With DD-PBE0, we obtain for N on O's site in amorphous InGaZnO4 of low density (4.75 g/cm³) (at an O site originally bonded to Zn at 1.95 Å, Zn at 2.00 Å, Zn at 2.05 Å, In at 2.06 Å) (remark: a learned potential made the glass; not checked against measurements, and a related check on crystals missed; a single hole may be bound too weakly; one site in one model) a donor ionization energy (0/+1) of 1.41 eV, an E_CBM - E(-1/0) of 1.46 eV, an E(0/+1) - E_VBM of 2.73 eV and an acceptor ionization energy (-1/0) of 2.68 eV.